a-InGaZnO4 cooled at a rate of 3 × 10¹² K/s, Zn atom (bonded to 4 O at 1.91 to 2.14 Å), defect-free, quenched sample 7 | LAK on r²SCAN geometries (remark: such values missed their lab check; a learned potential made the glass) | quadrupole coupling C_Q of ⁶⁷Zn: -20.2 MHz